Simulation summary

formula	space group	functional	mean electronic relative permittivity	long-wavelength refractive index (mean over directions)
Cs2Al2SeS3	Pm, No. 6	PBEsol	3.429	1.852